Simulation summary

formula	symmetry	system	theory	remark	result
wolframite-type MnMoO4	P2/c	-	HSE06 hybrid DFT	without spin-orbit coupling	least vertical distance from the electrons' band to the next, near its edge, in HSE06, up to 5 eV 0.06 eV
Ag2BeSiS4	I-4	-	HSE06 hybrid DFT	-	least vertical distance from the electrons' band to the next, near its edge, in HSE06, up to 5 eV 0.12 eV
rock-salt germanium(II) telluride	-	-	HSE06 hybrid DFT	-	least vertical distance from the electrons' band to the next, near its edge, in HSE06, up to 5 eV 0.15 eV
Zn₃MoN₄	Pmn2₁, No. 31	-	HSE06 hybrid DFT	-	least vertical distance from the electrons' band to the next, near its edge, in HSE06, up to 5 eV 0.01 eV
molybdenum oxide trifluoride	P2₁/c, No. 14	carriers: electrons	HSE06 hybrid DFT	without spin-orbit coupling	least vertical distance from the electrons' band to the next, near its edge, in HSE06, up to 5 eV 0.00 eV
TlSrCl₃	Pnma, No. 62	carriers: electrons	HSE06 hybrid DFT	-	least vertical distance from the electrons' band to the next, near its edge, in HSE06, up to 5 eV 0.00 eV
BaZnGeSe₄	Ama2, No. 40	-	HSE06 hybrid DFT	-	least vertical distance from the electrons' band to the next, near its edge, in HSE06, up to 5 eV 0.80 eV
Ag₂ZnSiTe₄	I-4, No. 82	carriers: electrons	HSE06 hybrid DFT	-	least vertical distance from the electrons' band to the next, near its edge, in HSE06, up to 5 eV 0.84 eV
ZrSnTe₄	Cmc2₁, No. 36	-	HSE06 hybrid DFT	-	least vertical distance from the electrons' band to the next, near its edge, in HSE06, up to 5 eV 0.00 eV
defect chalcopyrite CdIn2Te4	I-4	-	HSE06 hybrid DFT	-	least vertical distance from the electrons' band to the next, near its edge, in HSE06, up to 5 eV 0.62 eV
Tl2CdGeTe4	I-42m	-	HSE06 hybrid DFT	-	least vertical distance from the electrons' band to the next, near its edge, in HSE06, up to 5 eV 0.67 eV
CuAu-I ordered InGaAs₂	-	-	HSE06 hybrid DFT	-	least vertical distance from the electrons' band to the next, near its edge, in HSE06, up to 5 eV 1.41 eV
Ga5P3Se3	Cc	carriers: electrons	HSE06 hybrid DFT	-	least vertical distance from the electrons' band to the next, near its edge, in HSE06, up to 5 eV 0.00 eV
KZnSb	P-6m2	-	HSE06 hybrid DFT	-	least vertical distance from the electrons' band to the next, near its edge, in HSE06, up to 5 eV 1.04 eV
Bi₃ScMo₂O₁₂	C2/c, No. 15	-	HSE06 hybrid DFT	-	least vertical distance from the electrons' band to the next, near its edge, in HSE06, up to 5 eV 0.00 eV
Zn₂GeS₄	I-4, No. 82	-	HSE06 hybrid DFT	-	least vertical distance from the electrons' band to the next, near its edge, in HSE06, up to 5 eV 0.78 eV
Sc₃MoN₄	P2/c, No. 13	-	HSE06 hybrid DFT	without spin-orbit coupling	least vertical distance from the electrons' band to the next, near its edge, in HSE06, up to 5 eV 0.19 eV
MgSnP2	I-42d	-	HSE06 hybrid DFT	-	least vertical distance from the electrons' band to the next, near its edge, in HSE06, up to 5 eV 0.07 eV
stannite Cu₂ZnSiTe₄	I-42m, No. 121	-	HSE06 hybrid DFT	-	least vertical distance from the electrons' band to the next, near its edge, in HSE06, up to 5 eV 0.76 eV
CuAl3P2Se2	P-4m2	-	HSE06 hybrid DFT	-	least vertical distance from the electrons' band to the next, near its edge, in HSE06, up to 5 eV 0.00 eV
In3SnI5	P212121	-	HSE06 hybrid DFT	-	least vertical distance from the electrons' band to the next, near its edge, in HSE06, up to 5 eV 0.03 eV
Tl₂BeGeTe₄	I-42m, No. 121	-	HSE06 hybrid DFT	-	least vertical distance from the electrons' band to the next, near its edge, in HSE06, up to 5 eV 0.58 eV
tetrasulphur dinitride	P4₂nm, No. 102	-	HSE06 hybrid DFT	-	least vertical distance from the electrons' band to the next, near its edge, in HSE06, up to 5 eV 0.35 eV; mean mass of the heavier carrier in HSE06 11.9 mₑ
chalcopyrite magnesium germanium diarsenide	-	-	HSE06 hybrid DFT	-	least vertical distance from the electrons' band to the next, near its edge, in HSE06, up to 5 eV 0.22 eV